Simulation summary

PBEsol gives ordered AlP0.75As0.25 (space group R3m) (remark: without LO-TO splitting) a maximum zone-center phonon frequency (no LO-TO splitting) of 454 cm^-1. PBEsol gives Ca1 Ge1 Ru2 Si1 (space group I4mm) a V/N of 17.1 A^3/atom. HSE06 predicts that intermetallic WRuIrCu (space group Pmmm) (remark: without LO-TO splitting) has a maximum zone-center phonon frequency (no LO-TO splitting) of 229 cm^-1. HSE06 gives intermetallic MgScPtZn (space group F-43m) a V/N of 17.1 A^3/atom.